Simulation summary

We ran PET-OMat-S (machine-learned potential) on intermetallic Ni3Sn4 [C2/m, No. 12] (external pressure of 15 GPa) (remark: without LO-TO splitting) and found that its highest phonon wavenumber at q = 0 (without LO–TO splitting) is 297 1/cm.
We ran SevenNet-0 (machine-learned potential) on Al3AsPSb [Cm, No. 8] and found that its K0 is 65 GPa.
When intermetallic Ta2VCo3 [R-3m, No. 166] is calculated with HSE06, the formation enthalpy is 0.1 eV atom⁻¹.
We ran PBEsol on the cadmium platinum silicide CdPt2Si2 [C2/m, No. 12] and found that its volume is 17 Å3/atom.
When Ga4Te3Se3 [P1] is calculated with r²SCAN, the static relative permittivity is 11.
When HMg2N [R-3m, No. 166] is calculated with HSE06, the volume is 11 Å3/atom.
We ran MS-B86bl on the iron aluminum silicide Fe2AlSi [P4/mmm, No. 123] (-3.6% (100) biaxial strain, out-of-plane dimension fixed) and found that its electronic density of states near the Fermi level (within about 0.2 eV) is 0.731 states/eV per atom, its ⟨vF⟩ is 3.054 10⁵ m/s, its strain energy per atom is 51.02 meV per atom and its mean biaxial stress (tension positive) is -22.96 GPa.
Experimentally, SnSe (B29, Pnma) at ambient pressure has a band gap of 0.88 eV. We ran HSE06 on tin monoselenide (SnSe) [I4/mmm, No. 139] (external pressure of 2 GPa) and found that its computed band gap is 0.0 eV.
We ran PET-OMAD-S (machine-learned potential) on Al2B2GaN5 [Imm2, No. 44] and found that its volume is 9 Å3/atom.
When KTlLi4Nb2S8 [Pm] is calculated with vdW-DF-C09, the computed minimum direct energy gap is 2.272 eV.
We ran MACE-MPA-0 (machine-learned potential) on indium phosphate (InPO4) [I-4, No. 82] and found that its elastic stiffness constant C44 is 12.25 GPa, its ν_VRH is 0.224, its polycrystalline longitudinal elastic wave velocity vl is 3.283 km s⁻¹, its S-wave velocity of the polycrystalline material is 1.958 km s⁻¹ and its elastic-constant Debye temperature TD is 243.6 K.
We ran vdW-DF-cx on intermetallic La6Cd3In [Pmm2, No. 25] (remark: doubtful) and found that its electronic density of states near the Fermi level (within about 0.2 eV) is 1.242 states/eV per atom.
We ran r²SCAN on Nb9Fe2Ru [C2/m] (+2% biaxial strain in the (001) plane) and found that its largest Ru–ligand distance in the first coordination shell is 2.820 Å and its εzz (z normal to the (001) plane) is -2.018 %.
We ran rVV10 on the potassium strontium antimonide KSrSb [P4/nmm, No. 129] and found that its lowest ω_opt(Γ) (< 0 if imaginary) is 31.79 1/cm.
We ran rMS-RPBEl on InAl3N2As2 [P3m1] and found that its formation enthalpy is -0.3 eV atom⁻¹.
When indium vanadate-III is calculated with GW (G0W0 from r2SCAN), the computed minimum direct energy gap is 5.483 eV.
We ran r2SCAN+D3(BJ) on GaAl3N3P [Amm2] and found that its volume is 13 Å3/atom.
When Zr2GeN [P63/mmc] is calculated with PBEsol, the formation enthalpy is -1.3 eV atom⁻¹.
When Rb2HfCl2I4 [C2/m] is calculated with PBEsol (remark: doubtful), the directional harmonic mean hole mass ⟨1/mh*⟩⁻¹ is 1.166 m_0.
In the lab, unstrained CeO2 (Fm-3m) shows a refractive index of 2.18 (at 550 nm). In the lab, unstrained CeO2 (fluorite, Fm-3m) shows an electronic permittivity of 5.31. When ceria (cerium dioxide) (+3% shear deformation between [001] and [110]) is calculated with r2SCAN+D3(BJ), the lowest ω_opt(Γ) (< 0 if imaginary) is 267.1 1/cm, the average ε∞ is 6.893 and the mean long-wavelength refractive index is 2.625.
We ran HSE06+BSE on SrGeP2O8 [C2/m] (+0.5% uniaxial strain along [010]) and found that its electron–hole binding energy of the lowest direct excitonic state is 1.219 eV and its RI at 589 nm (incl. excitons) is 1.747.
We ran SevenNet-l3i5 (machine-learned potential) on intermetallic CaLaPdZn2 [Imm2, No. 44] (+2.4% (100) biaxial strain, out-of-plane dimension fixed) and found that its lowest ω_opt(Γ) (< 0 if imaginary) is 50.98 1/cm.
When the scandium zirconium zinc nitride ScZr2ZnN [P4/mmm, No. 123] is calculated with PBEsol, the formation enthalpy is -1.0 eV atom⁻¹.
When the sodium nickel zinc oxide Na2NiZnO4 [P2/m, No. 10] (uniaxially strained by +2.4% along [100], zero transverse strain) is calculated with HISS (remark: doubtful), the computed minimum direct energy gap is 1.968 eV.